DFT results

transition-state theory on ωB97M-V//PBE0-D3(BJ) run on gas-phase reaction Rh(hfac)(C2H4)2 + H2 → RhH(C2H4)2 + Hhfac, hfac: hexafluoroacetylacetonato (remark: not checked against measurements; the saddle lies below the separated products; oxidative addition wasn't searched) finished: log10 of the rate per molecule in s⁻¹ at a co-reactant partial pressure of 100 Pa and 200 °C = -8.0, log10 of the rate per molecule in s⁻¹ at a co-reactant partial pressure of 100 Pa and 300 °C = -5.8, log10 of the rate per molecule in s⁻¹ at a co-reactant partial pressure of 100 Pa and 400 °C = -4.2
transition-state theory on r²SCAN-D4//PBE0-D3(BJ) run on gas-phase reaction Rh(hfac)3 + H2 → RhH(hfac)2 + Hhfac, hfac: hexafluoroacetylacetonato (remark: not checked against measurements; oxidative addition wasn't searched) finished: log10 of the rate per molecule in s⁻¹ at a co-reactant partial pressure of 100 Pa and 200 °C = -11.6, log10 of the rate per molecule in s⁻¹ at a co-reactant partial pressure of 100 Pa and 300 °C = -8.6, log10 of the rate per molecule in s⁻¹ at a co-reactant partial pressure of 100 Pa and 400 °C = -6.5
transition-state theory on ωB97M-V run on gas-phase reaction TeI2 + NH3 → TeI(NH2) + HI (remark: not checked against measurements; the saddle lies below the separated products; the barrier from the reactants' complex may be much higher) finished: log10 of the rate per molecule in s⁻¹ at a co-reactant partial pressure of 100 Pa and 200 °C = -6.0, log10 of the rate per molecule in s⁻¹ at a co-reactant partial pressure of 100 Pa and 300 °C = -4.6, log10 of the rate per molecule in s⁻¹ at a co-reactant partial pressure of 100 Pa and 400 °C = -3.5
transition-state theory on ωB97M-V run on gas-phase reaction Sn(iPr-amd)2 + H2O → Sn(OH)(iPr-amd) + HiPr-amd, iPr-amd: N,N'-diisopropylacetamidinato (remark: not checked against measurements; the saddle lies below the separated products; the reactants first form a complex; the barrier from the reactants' complex may be much higher) finished: log10 of the rate per molecule in s⁻¹ at a co-reactant partial pressure of 100 Pa and 200 °C = 2.1, log10 of the rate per molecule in s⁻¹ at a co-reactant partial pressure of 100 Pa and 300 °C = 2.0, log10 of the rate per molecule in s⁻¹ at a co-reactant partial pressure of 100 Pa and 400 °C = 2.0
transition-state theory on ωB97M-V//PBE0-D3(BJ) run on gas-phase reaction Si(NCO)4 + HF → SiF(NCO)3 + HNCO (remark: not checked against measurements; the barrier from the reactants' complex may be much higher) finished: log10 of the rate per molecule in s⁻¹ at a co-reactant partial pressure of 100 Pa and 200 °C = -8.0, log10 of the rate per molecule in s⁻¹ at a co-reactant partial pressure of 100 Pa and 300 °C = -6.1, log10 of the rate per molecule in s⁻¹ at a co-reactant partial pressure of 100 Pa and 400 °C = -4.9
transition-state theory on r²SCAN-D4//PBE0-D3(BJ) run on gas-phase reaction MoOCl4 + HF → MoOFCl3 + HCl (remark: not checked against measurements; the barrier from the reactants' complex may be much higher) finished: log10 of the rate per molecule in s⁻¹ at a co-reactant partial pressure of 100 Pa and 200 °C = 1.3, log10 of the rate per molecule in s⁻¹ at a co-reactant partial pressure of 100 Pa and 300 °C = 1.6, log10 of the rate per molecule in s⁻¹ at a co-reactant partial pressure of 100 Pa and 400 °C = 1.8
transition-state theory on PBE0-D3(BJ) run on the gas-phase reaction Rh(allyl)(C2H4)2 + NH3 → Rh(NH2)(C2H4)2 + propene (remark: not checked against measurements; the saddle lies below the separated products; the barrier from the reactants' complex may be much higher) finished: log10 of the rate per molecule in s⁻¹ at a co-reactant partial pressure of 100 Pa and 200 °C = -6.6, log10 of the rate per molecule in s⁻¹ at a co-reactant partial pressure of 100 Pa and 300 °C = -5.1, log10 of the rate per molecule in s⁻¹ at a co-reactant partial pressure of 100 Pa and 400 °C = -4.0
transition-state theory on ωB97M-V//PBE0-D3(BJ) run on gas-phase reaction Ir(C5Me5)(chd) + NH3 → Ir(NH2)(chd) + C5Me5H, chd: 1,3-cyclohexadiene (remark: not checked against measurements; the saddle lies below the separated products; the barrier from the reactants' complex may be much higher) finished: log10 of the rate per molecule in s⁻¹ at a co-reactant partial pressure of 100 Pa and 200 °C = -19.7, log10 of the rate per molecule in s⁻¹ at a co-reactant partial pressure of 100 Pa and 300 °C = -15.9, log10 of the rate per molecule in s⁻¹ at a co-reactant partial pressure of 100 Pa and 400 °C = -13.2
transition-state theory on ωB97M-V//PBE0-D3(BJ) run on gas-phase reaction ZrCp(NMe2)3 + NH3 → ZrCp(NH2)(NMe2)2 + HNMe2 (remark: not checked against measurements; the barrier from the reactants' complex may be much higher) finished: log10 of the rate per molecule in s⁻¹ at a co-reactant partial pressure of 100 Pa and 200 °C = -1.6, log10 of the rate per molecule in s⁻¹ at a co-reactant partial pressure of 100 Pa and 300 °C = -1.0, log10 of the rate per molecule in s⁻¹ at a co-reactant partial pressure of 100 Pa and 400 °C = -0.5
transition-state theory on CCSD(T)//PBE0-D3(BJ) run on gas-phase reaction Mn(MeCp)(CO)3 + NH3 → Mn(NH2)(CO)3 + MeCpH (remark: not checked against measurements; the saddle lies below the separated products; a large T1 diagnostic; the barrier from the reactants' complex may be much higher) finished: log10 of the rate per molecule in s⁻¹ at a co-reactant partial pressure of 100 Pa and 200 °C = -24.3, log10 of the rate per molecule in s⁻¹ at a co-reactant partial pressure of 100 Pa and 300 °C = -19.6, log10 of the rate per molecule in s⁻¹ at a co-reactant partial pressure of 100 Pa and 400 °C = -16.3
transition-state theory on r²SCAN-D4//PBE0-D3(BJ) run on gas-phase reaction Ga(dmap)3 + H2O → Ga(OH)(dmap)2 + Hdmap, dmap: 1-dimethylamino-2-propoxo (remark: not checked against measurements; the barrier from the reactants' complex may be much higher) finished: log10 of the rate per molecule in s⁻¹ at a co-reactant partial pressure of 100 Pa and 200 °C = 0.8, log10 of the rate per molecule in s⁻¹ at a co-reactant partial pressure of 100 Pa and 300 °C = 0.9, log10 of the rate per molecule in s⁻¹ at a co-reactant partial pressure of 100 Pa and 400 °C = 1.0
transition-state theory on ωB97M-V//PBE0-D3(BJ) run on gas-phase reaction Ir(allyl)(cod) + NH3 → Ir(NH2)(cod) + propene, cod: 1,5-cyclooctadiene (remark: not checked against measurements; the saddle lies below the separated products; a species has a lower, rearranged form; the barrier from the reactants' complex may be much higher) finished: log10 of the rate per molecule in s⁻¹ at a co-reactant partial pressure of 100 Pa and 200 °C = -5.3, log10 of the rate per molecule in s⁻¹ at a co-reactant partial pressure of 100 Pa and 300 °C = -4.0, log10 of the rate per molecule in s⁻¹ at a co-reactant partial pressure of 100 Pa and 400 °C = -3.1